pristine (100) facet of Cu, ordered monolayer of the thiol C11H24OS (R-SH → RS* + ½ H2, R = 11-hydroxyundecyl), 5.26 molecules per nm², 2 per cell
functional: rev-vdW-DF2
remark: this kind of calculation missed its lab check; without the metal adatoms that real thiolates bind; such tilts were far too large
mean chain tilt from the substrate normal: 27 deg